Calculated properties

According to r2SCAN with HSE06 band edges, N on B's site in Sr2CaBN3 (P4/mmm) (remark: further charges may be stable) has a unpaired electrons (charge -2) of 2.
According to r2SCAN with spin–orbit coupling, manganese zinc carbide (Mn2ZnC) (R3m) has a magnetic anisotropy constant of 0.33 MJ/m³ and a magnetic anisotropy energy of 0.048 meV per magnetic atom.
At the r2SCAN+rVV10 with HSE06 band edges level, tetragonal Sn(100) on rhombohedral GeSb2Te4(0001) (remark: this method failed a lab check: a barrier's change between two metals on one substrate) shows an electron barrier of -0.10 eV and a hole barrier of 0.22 eV.
At the DFT (r2SCAN) level, Sc5Pd2Pt (I4/mcm) shows a field gradient Vzz (Pt) of 2.01 ×10²¹ V/m² and a field gradient's asymmetry (Pt) of 0.00.
At the r2SCAN with spin–orbit coupling level, lanthanum vanadium germanide (LaV2Ge2) (I4/mmm) shows a magnetic anisotropy constant of 0.15 MJ/m³ and a magnetic anisotropy energy of 0.045 meV per magnetic atom.
According to DFT (r2SCAN), scandium tin oxide (Sc2SnO2) (I4/mmm) has a daylight through a 10 nm film of 49 %.
According to r2SCAN shifted to the HSE06 gap, potassium cobalt selenide (KCo2Se2) (I4/mmm) has a computed onset above band gap of 0.11 eV, an onset of direct absorption at 10 per μm of 1.77 eV, a direct absorption at 589 nm of 31 per μm and an efficiency of an ideal solar cell 0.5 μm thick by direct absorption of 28.2 %.
At the DFT (r2SCAN) level, calcium silver iridium oxide (Ca2AgIrO6) (P1) shows a field gradient's asymmetry (Ag) of 0.32, a field gradient Vzz (Ir) of -12.0 ×10²¹ V/m², a field gradient's asymmetry (Ir) of 0.43, a quadrupole coupling size (Ir) of 237 MHz and a highest NQR line (Ir) of 122 MHz.
At the DFT (r2SCAN) level, recoil-free γ-ray resonance absorption by iridium-193 in Ti-Rh-Ir-Pt compound TiRhIrPt (Pmmm) shows a quadrupole splitting (Ir) of -1.15 mm/s, a field gradient Vzz (Ir) of -7.48 ×10²¹ V/m² and a field gradient's asymmetry (Ir) of 0.01.
According to r2SCAN+rVV10, chalcopyrite CuAlTe2(110) covered by tetragonal BaTiO3(210) has an interface dipole of -1.38 eV.
According to HSE06 with spin–orbit coupling, lanthanum diarsenide (LaAs2) (P21/c) has a undoped Seebeck coefficient with scattering by density of states (300 K) of -28 μV/K.
At the r2SCAN+rVV10 level, the Rb-K-Au-Bi compound RbK3Au2Bi2 (Pm) shows a field gradient Vzz (Au) of -43.2 ×10²¹ V/m² and a field gradient's asymmetry (Au) of 0.01.
According to DFT (r2SCAN), calcium iridium germanide (CaIr3Ge2) (P6/mmm) has a field gradient Vzz (Ir) of 11.9 ×10²¹ V/m² and a field gradient's asymmetry (Ir) of 0.13.
According to r2SCAN+rVV10, Cs2IrBrCl5 (I4mm) has a quadrupole coupling size (Ir) of 681 MHz, a highest NQR line (Ir) of 350 MHz and a field gradient's asymmetry (Br) of 0.29.
At the r2SCAN with HSE06 band edges level, a Sb_Sn center in Ruddlesden-Popper dibarium stannate (optimal growth conditions for forming the defect) shows a formation energy with Fermi level in mid gap of -0.84 eV.
According to DFT (r2SCAN), recoil-free γ-ray resonance absorption by osmium-189 in sodium thallium osmium fluoride (NaTlOsF6) (P312) has a quadrupole coupling (Os) of 27.56 mm/s, a field gradient Vzz (Os) of 38.7 ×10²¹ V/m² and a field gradient's asymmetry (Os) of 0.18.
According to DFT (r2SCAN), the Mg-Ir-Pt-In compound Mg3IrPt2In3 (P-62m) has a quadrupole coupling size (Ir) of 399 MHz, a highest NQR line (Ir) of 200 MHz, a field gradient Vzz (Pt) of 5.86 ×10²¹ V/m² and a field gradient's asymmetry (Pt) of 0.00.
At the r2SCAN+rVV10 and r2SCAN level, MgCdZn2Se4 (I-42m) shows a hole polaron mass of 0.92 m_e.
According to r2SCAN with HSE06 band edges, K on Ga's site in wurtzite GaN (P63mc) (in the growth that favours it most) has a formation energy with Fermi level at valence band top (charge +1) of 5.90 eV, a formation energy with Fermi level at valence band top (charge 0) of 6.75 eV, a formation energy with Fermi level at valence band top (charge -1) of 7.90 eV and a formation energy with Fermi level at valence band top (charge -2) of 9.67 eV.
At the DFT (r2SCAN) level, recoil-free γ-ray resonance absorption by gold-197 in Ba-Au-Ga compound BaAu6Ga (R-3m) shows a quadrupole splitting (Au) of -1.67 mm/s, a field gradient Vzz (Au) of -15.6 ×10²¹ V/m² and a field gradient's asymmetry (Au) of 0.25.
At the r2SCAN with spin–orbit coupling level, La4MnOS6 (P63mc) shows an orbital moments (spins along c, Mn) of 0.007 μB and an orbital moments (spins along a, Mn) of 0.006 μB.
According to DFT (r2SCAN), the 193Ir Mössbauer spectrum of Ca2FeIrO6 (C2/m) has a quadrupole splitting (Ir) of 2.59 mm/s, a field gradient Vzz (Ir) of 15.8 ×10²¹ V/m² and a field gradient's asymmetry (Ir) of 0.63.
According to DFT (r2SCAN), bismuth iridium oxide (Bi3IrO7) (P-1) has a computed band gap with spin-orbit coupling of 0.07 eV.
According to DFT (r2SCAN), Ti4AuGeN2 (P-6m2) has a field gradient Vzz (Au) of -32.4 ×10²¹ V/m², a field gradient's asymmetry (Au) of 0.00, a quadrupole coupling size (Au) of 428 MHz and a highest NQR line (Au) of 214 MHz.